Computed values

With GW (G0W0 from PBE), we obtain for lead titanate in Pm-3m (lattice fixed to that of PbZrO3) a theoretical bandgap of 2.38 eV.

With PW91, we obtain for SnSiO4 in Cmmm (under biaxial strain of -1.5% in the (001) plane) a theoretical bandgap of 2.05 eV.

With HSE, we obtain for Sr3Zr3In2C2 in P-4m2 a theoretical bandgap of 0.00 eV.

Calculations on RuNi in P4/mmm with WC yield a theoretical bandgap of 0.00 eV.